## InN<sub>5</sub>Sc<sub>4</sub> (space group #166)
r2SCAN results
remark: doubtful: it includes the strain energy of another functional's geometry
formation energy: -1.7 eV/atom

## Ge<sub>3</sub>Si<sub>7</sub> (space group #8)
optB86b-vdW results
remark: doubtful: it includes the strain energy of another functional's geometry
formation energy: 0.0 eV/atom

## Cr<sub>4</sub>MgTe<sub>8</sub> (space group #166)
PBE results
formation energy: -0.3 eV/atom

## BaCaHf<sub>2</sub>O<sub>6</sub> (space group #225)
PBEsol results
formation energy: -3.4 eV/atom

## In2GaAlN4 (space group Pm)
PBE results
formation energy: -0.3 eV/atom

## MoN<sub>2</sub>W (space group #51)
PET-OMat-S (machine-learned potential) results
formation energy: -0.4 eV/atom

## Ta<sub>2</sub>O<sub>5</sub> (ditantalum pentoxide) (space group #65)
PBEsol results
remark: doubtful: it includes the strain energy of another functional's geometry
formation energy: -2.8 eV/atom
measured: Ta2O5 (phase not stated): formation enthalpy = -2047 kJ/mol (298 K)

## rock salt strontium monoxide (space group #225)
LDA results
formation energy: -3.1 eV/atom
measured: formation enthalpy = -590.4 kJ/mol (298 K)